DFT results

| Formula | Space group | System | measured | Functional | Remark | Result |
|---|---|---|---|---|---|---|
| monoclinic ordered Hf0.5Zr0.5Si | P21/m | -0.5% biaxial strain in the (001) plane | - | DFT-LDA | - | density of states within about 0.2 eV of the Fermi energy 0.247 states/eV per atom |
| trigonal CoPtNi intermetallic | P3m1 | +1.5% uniaxial strain along [11-20] | - | GGA-PBEsol | - | density of states within about 0.2 eV of the Fermi energy 1.177 states/eV per atom; mean magnitude of the group velocity on the Fermi surface 3.243 10⁵ m/s; spin polarization near E_F -70.28 %; max. atomic spin moment m_s 1.805 μ_B; elastic strain energy 2.711 meV atom⁻¹; stress along the uniaxial loading direction (positive for tension) 4.529 GPa |
| trigonal TaWC2 (tantalum tungsten carbide) | P3m1 | -3.6% uniaxial strain along [1-100] | - | GGA-PBEsol | - | density of states within about 0.2 eV of the Fermi energy 0.629 states/eV per atom; mean magnitude of the group velocity on the Fermi surface 3.188 10⁵ m/s |
| rhombohedral Ta3W2C5 (tantalum tungsten carbide) | R-3m | at 6 GPa | - | WC | doubtful | density of states within about 0.2 eV of the Fermi energy 0.326 states/eV per atom |
| tetragonal CoFe3 intermetallic | P4/mmm | - | - | LAK | - | density of states within about 0.2 eV of the Fermi energy 0.303 states/eV per atom; mean magnitude of the group velocity on the Fermi surface 6.506 10⁵ m/s; spin polarization near E_F -26.13 %; max. atomic spin moment m_s 2.825 μ_B |
| AlNb | P4/mmm | on the lattice of AlMn | - | WC | - | density of states within about 0.2 eV of the Fermi energy 0.543 states/eV per atom |
| Cu3Ag3Sn2 | P4mm | -4.5% biaxial strain in the (001) plane, other dimensions held | - | r2SCAN+D3(BJ)-ATM | - | density of states within about 0.2 eV of the Fermi energy 0.254 states/eV per atom |
| MnS | P63/mmc | at 10 GPa | MnS (α, Fm-3m) at ambient pressure: ordered moment = 5 μB (for Mn, 4.2 K) | GGA-PBEsol | - | density of states within about 0.2 eV of the Fermi energy 0.432 states/eV per atom; max. atomic spin moment m_s 2.189 μ_B |
| Mo4Se3 | R-3m | - | - | PBE+D3(BJ) | - | density of states within about 0.2 eV of the Fermi energy 0.647 states/eV per atom |
| B2 NiSi | Pm-3m | - | - | GGA-PBE | - | density of states within about 0.2 eV of the Fermi energy 0.281 states/eV per atom; mean magnitude of the group velocity on the Fermi surface 7.007 10⁵ m/s |
| tetragonal MgIn intermetallic | P4/mmm | +2% biaxial strain in the (110) plane | - | WC | - | density of states within about 0.2 eV of the Fermi energy 0.410 states/eV per atom; mean magnitude of the group velocity on the Fermi surface 12.52 10⁵ m/s; elastic strain energy 4.994 meV atom⁻¹; average in-plane normal stress (+ tensile, − compressive) 1.676 GPa |
| trigonal Ti3Nb3C4 (titanium niobium carbide) | P3m1 | on the lattice of Ti3V3C4 | - | DFT-LDA | - | density of states within about 0.2 eV of the Fermi energy 0.464 states/eV per atom |
| AgSn2As2 | R-3m | - | - | LAK | - | density of states within about 0.2 eV of the Fermi energy 0.299 states/eV per atom |
| fcc Nb | - | - | - | GGA-PBEsol | - | density of states within about 0.2 eV of the Fermi energy 1.462 states/eV per atom; mean magnitude of the group velocity on the Fermi surface 5.264 10⁵ m/s |
| tetragonal TaTiRu3Co3 intermetallic | P4mm | -3% biaxial strain in the (001) plane | - | SCAN | - | density of states within about 0.2 eV of the Fermi energy 1.089 states/eV per atom |
| trigonal Ge4PbC3 | P3m1 | - | - | GGA-PBEsol | - | density of states within about 0.2 eV of the Fermi energy 0.222 states/eV per atom |